Calculations on Mg2SnGeAs4 [I-4, #82] with PBEsol yield a harmonic mean of the directional hole effective masses of 0.134 mₑ, a G_Hill of 23.04 GPa, a VRH Young's modulus of 60.47 GPa, a C11 of 76.37 GPa and a C12 of 42.31 GPa. Calculations on Th2SiGeSe2 [Immm, #71] with TPSS (remark: doubtful: it includes the strain energy of another functional's geometry) yield an enthalpy of mixing ΔH_mix from the I4/mmm end members ThSiSe and ThGeSe of 2.948 meV per atom. Calculations on CuHg2TlTe4 [Cm] with r2SCAN+SOC yield a calculated Eg of 0.00 eV. With HSE06, we obtain for Pb5SSe3Te [I4mm, #107] (-2.25% uniaxial strain parallel to [001]) a calculated direct band gap of 0.668 eV, a total energy per atom referenced to zero strain of 2.757 meV per atom and a uniaxial tensile stress (negative in compression) of -1.473 GPa.